Calculated properties

With SevenNet-0+D3(BJ) (machine-learned potential), we obtain for orthorhombic In5Ga2P5As2 (#44) an elastic Debye temperature θD of 256.4 K.

Calculations on monoclinic ordered GeSe0.25Te0.75 (#8) with SG4 yield an elastic Debye temperature θD of 272.2 K.

With DFT-PBEsol, we obtain for tetragonal Cs2Rb2Mg4Sb3As (#107) (at the lattice parameters of Cs2K2Mg4Sb3As) an elastic Debye temperature θD of 186.8 K.

With DFT (r2SCAN), we obtain for trigonal Sr2CdH6 (#164) an elastic Debye temperature θD of 397.6 K.

With DFT (r2SCAN), we obtain for Ta2Nb2Ni5 (Immm) (on the lattice of Ta2Nb2Ir5) an elastic Debye temperature θD of 249.9 K.

Calculations on orthorhombic AlTaO4 (#63) with DFT-PBEsol yield an elastic Debye temperature θD of 407.6 K.

Calculations on ZrAu3 (Pmmn) with DFT (r2SCAN) yield an elastic Debye temperature θD of 226.0 K.

With MACE-MPA-0 (machine-learned potential), we obtain for rhombohedral Cr2GaN (#160) an elastic Debye temperature θD of 481.6 K.

With hybrid DFT (HSE06), we obtain for GeSiO4 (Cmmm) an elastic Debye temperature θD of 949.2 K.

Calculations on monoclinic RbKGe2H6 (#6) with DFT-PBEsol yield an elastic Debye temperature θD of 216.1 K.

Calculations on PtCoAl (P63/mmc) with EAM (force field) yield an elastic Debye temperature θD of 196.3 K.

With DFT-PBEsol, we obtain for orthorhombic CdZrO3 (#62) an elastic Debye temperature θD of 473.5 K.